Relaxed structures from a DFT study of K on Ga's site in Ga7AlAs8 (F-43m)

They can include metastable forms and reference structures, such as a clean host or a free molecule. Learned potentials proposed many of the starting structures, and made any amorphous part.

A periodic cell (Al4As32Ga27K), relaxed in HSE06:
64
Lattice="0 11.3396 0 -11.3396 0 0 0 0 11.3396" pbc="T T T"
Al -5.685 0.023 0.016
Ga -8.56 2.967 0.048
Ga -2.837 8.499 0.008
Ga -8.519 8.568 0.012
Al -11.281 5.646 0.079
As -1.95 1.085 0.895
As -7.092 1.477 1.402
As -4.269 4.347 1.445
As -7.139 7.1 1.415
As -1.407 7.104 1.422
As -4.336 9.852 1.411
As -9.947 10.015 1.445
As -10.033 4.18 1.525
K -11.332 1.754 2.83
Ga -5.662 2.86 2.825
Ga -8.586 5.657 2.763
Ga -5.668 8.403 2.842
Ga -11.336 8.527 2.831
Ga -2.98 11.289 2.827
Ga -2.761 5.67 2.904
Ga -8.357 11.308 2.854
As -1.315 4.182 4.146
As -7.055 4.341 4.209
As -9.931 7.102 4.245
As -1.391 10.002 4.227
As -4.245 1.471 4.259
As -4.207 7.095 4.278
As -7.013 9.852 4.266
As -9.405 1.072 4.796
Ga -2.791 2.962 5.623
Ga -0.071 5.662 5.595
Ga -5.655 0.025 5.654
Ga -8.408 3.042 5.75
Al -5.65 5.704 5.686
Ga -8.51 8.496 5.673
Ga -2.828 8.577 5.661
Al -11.331 11.277 5.822
As -1.431 7.103 7.038
As -7.07 1.429 7.098
As -1.423 1.47 7.07
As -9.949 4.346 7.104
As -4.262 4.263 7.094
As -7.083 7.104 7.098
As -4.256 9.965 7.093
As -9.911 9.85 7.173
Ga -8.511 0.023 8.52
Ga -2.82 0.033 8.488
Ga -11.332 2.858 8.491
Ga -5.67 2.856 8.506
Ga -8.501 5.716 8.543
Ga -2.848 5.713 8.475
Ga -11.337 8.404 8.512
Ga -5.669 8.53 8.506
As -1.433 9.853 9.847
As -4.273 1.425 9.906
As -9.91 1.474 9.925
As -7.086 4.26 9.918
As -1.379 4.338 9.884
As -4.263 7.105 9.922
As -7.083 9.957 9.924
As -9.926 7.09 9.986
Ga -2.929 3.044 11.233
Ga -0.015 11.301 11.193
Ga -5.709 5.712 11.334

A periodic cell (Al4As32Ga27K, charge -1, net moment 1 μB), relaxed in HSE06 with forces of up to 0.11 eV/Å left:
64
Lattice="0 11.3396 0 -11.3396 0 0 0 0 11.3396" pbc="T T T"
Al -5.679 0 0.035
Ga -5.703 5.667 0.046
Ga -8.511 8.471 0.037
Ga -2.833 8.499 0.032
As -9.389 4.797 0.947
As -1.925 0.912 1.018
As -4.275 9.902 1.446
As -7.094 1.393 1.461
As -4.259 4.27 1.477
As -7.063 7.115 1.49
As -1.441 7.076 1.458
As -9.903 9.917 1.473
K -11.324 2.809 1.937
Ga -5.683 2.828 2.864
Ga -8.465 5.705 2.932
Ga -5.663 8.508 2.86
Ga -0.006 8.49 2.859
Ga -8.529 0.026 2.955
Ga -2.814 5.654 2.957
Ga -2.923 11.253 2.981
As -9.967 1.469 4.231
As -1.35 4.214 4.209
As -4.258 1.442 4.319
As -7.082 4.234 4.319
As -9.941 7.092 4.315
As -4.271 7.104 4.283
As -7.064 9.916 4.274
As -1.391 9.917 4.316
Al -11.271 0.056 5.663
Ga -8.558 2.779 5.671
Ga -2.772 2.918 5.655
Ga -0.058 5.622 5.671
Al -5.666 5.674 5.705
Ga -8.5 8.518 5.698
Ga -2.842 8.492 5.7
Ga -5.684 11.337 5.705
As -7.103 1.418 7.102
As -1.409 1.429 7.081
As -9.928 4.25 7.108
As -4.218 4.269 7.087
As -7.087 7.09 7.12
As -1.421 7.075 7.097
As -4.253 9.924 7.113
As -9.911 9.959 7.087
Ga -5.665 2.861 8.431
Ga -11.32 8.512 8.429
Ga -2.828 0.021 8.497
Ga -0.003 2.83 8.521
Ga -8.517 5.67 8.538
Ga -2.836 5.674 8.544
Ga -5.671 8.508 8.539
Ga -8.503 11.338 8.543
As -4.328 1.409 9.869
As -7.032 4.242 9.879
As -9.951 7.144 9.88
As -1.43 9.863 9.86
As -9.927 1.423 9.968
As -1.408 4.248 9.969
As -4.265 7.08 9.969
As -7.095 9.916 9.969
Ga -8.414 2.85 11.327
Ga -2.966 2.862 11.278
Al -11.323 5.757 11.325
Ga -11.316 11.21 11.28

A periodic cell (Al4As32Ga27K), relaxed in DD-RSH-CAM:
64
Lattice="0 11.3396 0 -11.3396 0 0 0 0 11.3396" pbc="T T T"
Al -5.689 0.018 0.023
Ga -2.836 8.503 0.007
Ga -8.526 8.567 0.019
Ga -8.57 2.974 0.058
Al -11.281 5.64 0.088
As -1.943 1.095 0.902
As -7.091 1.48 1.396
As -4.271 4.351 1.448
As -7.146 7.093 1.416
As -1.407 7.101 1.418
As -4.335 9.857 1.413
As -9.952 10.023 1.449
As -10.063 4.166 1.545
K -11.332 1.743 2.833
Ga -5.661 2.861 2.825
Ga -8.596 5.648 2.763
Ga -5.67 8.399 2.84
Ga -11.335 8.522 2.832
Ga -2.973 11.298 2.828
Ga -2.752 5.662 2.907
Ga -8.361 11.316 2.854
As -1.288 4.162 4.119
As -7.05 4.348 4.208
As -9.928 7.101 4.249
As -1.387 10.004 4.227
As -4.241 1.476 4.263
As -4.206 7.088 4.278
As -7.012 9.853 4.263
As -9.413 1.076 4.794
Ga -5.653 0.025 5.65
Ga -2.78 2.971 5.612
Ga -0.072 5.654 5.585
Ga -8.413 3.047 5.745
Al -5.65 5.706 5.686
Ga -8.511 8.502 5.672
Ga -2.824 8.573 5.658
Al -11.33 11.284 5.815
As -1.428 7.099 7.033
As -7.078 1.423 7.093
As -1.422 1.471 7.064
As -9.952 4.35 7.105
As -4.261 4.264 7.087
As -7.083 7.105 7.093
As -4.253 9.961 7.09
As -9.917 9.855 7.169
Ga -8.517 0.021 8.523
Ga -2.815 0.032 8.485
Ga -11.333 2.858 8.49
Ga -5.67 2.857 8.506
Ga -8.501 5.717 8.544
Ga -2.847 5.714 8.474
Ga -11.337 8.4 8.513
Ga -5.669 8.53 8.506
As -1.431 9.855 9.847
As -4.27 1.413 9.918
As -9.908 1.48 9.926
As -7.089 4.257 9.921
As -1.373 4.345 9.884
As -4.261 7.105 9.922
As -7.084 9.954 9.929
As -9.929 7.082 9.994
Ga -2.924 3.051 11.236
Ga -0.015 11.311 11.196
Ga -5.71 5.712 11.334

A periodic cell (Al4As32Ga27K, charge -1, net moment 1 μB), relaxed in DD-RSH-CAM with forces of up to 0.12 eV/Å left:
64
Lattice="0 11.3396 0 -11.3396 0 0 0 0 11.3396" pbc="T T T"
Al -5.679 0.001 0.039
Ga -8.513 8.469 0.042
Ga -2.832 8.5 0.035
Ga -5.705 5.664 0.052
As -9.384 4.808 0.941
As -1.933 0.903 1.016
As -4.272 9.912 1.444
As -7.092 1.389 1.463
As -4.257 4.272 1.483
As -7.066 7.112 1.494
As -1.439 7.072 1.459
As -9.902 9.917 1.479
K -11.325 2.811 1.887
Ga -5.685 2.83 2.867
Ga -8.467 5.703 2.943
Ga -5.66 8.511 2.856
Ga -0.004 8.487 2.862
Ga -8.537 0.034 2.961
Ga -2.805 5.647 2.962
Ga -2.919 11.258 2.993
As -9.997 1.487 4.21
As -1.326 4.19 4.185
As -4.26 1.448 4.326
As -7.079 4.237 4.33
As -9.942 7.09 4.324
As -4.274 7.098 4.284
As -7.065 9.917 4.272
As -1.383 9.919 4.324
Ga -2.761 2.922 5.648
Al -11.269 0.063 5.659
Ga -8.569 2.775 5.664
Ga -0.062 5.611 5.665
Al -5.664 5.675 5.708
Ga -8.499 8.521 5.7
Ga -2.843 8.491 5.699
Ga -5.685 11.336 5.706
As -7.111 1.416 7.098
As -1.405 1.428 7.078
As -9.927 4.25 7.109
As -4.213 4.272 7.081
As -7.085 7.087 7.117
As -1.423 7.069 7.093
As -4.252 9.923 7.115
As -9.912 9.97 7.083
Ga -5.665 2.859 8.422
Ga -11.321 8.513 8.42
Ga -2.826 0.022 8.499
Ga -0.003 2.832 8.523
Ga -8.517 5.67 8.541
Ga -2.837 5.674 8.549
Ga -5.671 8.506 8.54
Ga -8.503 -0.001 8.551
As -4.334 1.405 9.871
As -7.029 4.242 9.877
As -9.955 7.144 9.881
As -1.431 9.86 9.859
As -9.93 1.424 9.974
As -1.405 4.252 9.977
As -4.267 7.078 9.974
As -7.091 9.916 9.977
Ga -8.41 2.848 11.327
Ga -2.967 2.861 11.283
Al -11.325 5.761 11.325
Ga -11.317 11.207 11.284
